Simulation summary

When monoclinic PdTi₆S₁₂ (C2/m, #12) is calculated with r²SCAN, the wavelength of the dip in R(λ) is 420 nm and the reflectivity at the dip is 28 %.
When orthorhombic InGaF₄ (Cmcm, #63) is calculated with r²SCAN, the bulk modulus is 38.5 GPa.